r2SCAN meta-GGA gives orthorhombic Mo3FeLa2C4 (space group C222) a DOS near E_F (about ±0.4 eV) of 0.648 states/eV per atom and a highest Γ-point phonon frequency of the simulation cell of 524.8 cm-1.
HISS predicts that tetragonal RhGe2 (space group I4/mcm) has a mean atomic volume of 15.2 A^3/atom.
HSE06 hybrid DFT predicts that orthorhombic Al2GaLa2Ge (space group Amm2) has a mean atomic volume of 24.0 A^3/atom.
SOGGA predicts that hexagonal Al3NiTa2 (space group P63/mmc) (under 5 GPa pressure) has a DOS near E_F (about ±0.4 eV) of 0.430 states/eV per atom.
DFT (PBEsol) gives trigonal InNaSiF6 (space group P312) an electron band mass of 0.91 m_0.
SevenNet-0 (machine-learned potential) predicts that trigonal Ag2LaSrSi2 (space group P-3m1) (remark: without LO-TO splitting) has a highest optical phonon frequency at Γ of 243 cm-1.
DFT (PBEsol) predicts that monoclinic TaBiSr2O6 (space group C2/m) has a mean atomic volume of 14.6 A^3/atom.
DFT (PBEsol) predicts that rhombohedral ordered Sn0.5Ge0.5S0.5Se0.5 (space group R3m) (remark: doubtful: it relaxed to a cell whose proportions differ from the given one's by over 8%) has a lowest zone-centre optic mode frequency (negative when imaginary) of 61.14 cm-1.
mBEEF gives MgCd7SSe7 (space group P3m1) a calculated E_g (direct) of 1.428 eV.
r2SCAN meta-GGA predicts that L10 PtCo (space group P4/mmm) has a lowest zone-centre optic mode frequency (negative when imaginary) of 156.3 cm-1.
DFT (PBEsol) gives monoclinic Al4In2N3P3 (space group Cm) an enthalpy of formation of -0.55 eV per atom.
PET-OMAD-S (machine-learned potential) gives CdInPSe (space group R3m) an arithmetic mean of the Voigt and Reuss shear moduli of 23.08 GPa, a Young's modulus (Voigt–Reuss–Hill average) of 61.04 GPa, a C11 of 93.57 GPa, a C12 of 40.55 GPa, a C13 of 36.18 GPa and a C33 of 102.3 GPa.
MACE-MPA-0 (machine-learned potential) gives monoclinic C5Si3 (space group Pm) a lowest zone-centre optic mode frequency (negative when imaginary) of 256.4 cm-1.
TASK predicts that MgAl2TiO6 (space group R3) has a calculated E_g (direct) of 4.535 eV.
PET-MAD-S 1.6+D3(BJ) (machine-learned potential) gives rhombohedral ordered In0.8Al0.2As0.2Sb0.8 (space group R3m) a C44 of 19.75 GPa, a Poisson's ratio (Hill) of 0.301, an empirically predicted hardness H_V of 3.323 GPa, a longitudinal sound speed in the polycrystalline material of 3.770 km/s, a transverse sound velocity v_t of the polycrystalline aggregate of 2.010 km/s and a Debye temperature from elastic constants of 210.7 K.
PET-OMat-S (machine-learned potential) predicts that hexagonal V2GeN (space group P63/mmc) (remark: without LO-TO splitting) has a highest optical phonon frequency at Γ of 575 cm-1.